Calculated properties

Crystal & Symmetry & Method & Result \\
\hline
tetragonal Fe$_{2}$GeHMn & P4/mmm, #123 & HSE & theoretical energy band gap 0.0 eV \\
tetragonal AgPd$_{9}$Zn$_{2}$ & P4/mmm, #123 & r²SCAN & interband ε$_{2}$ at 0.5 eV 137; interband ε$_{2}$ at 0.75 eV 51; interband ε$_{2}$ at 1 eV 27; interband ε$_{2}$ at 1.25 eV 22; interband ε$_{2}$ at 1.5 eV 20; interband ε$_{2}$ at 2 eV 17 \\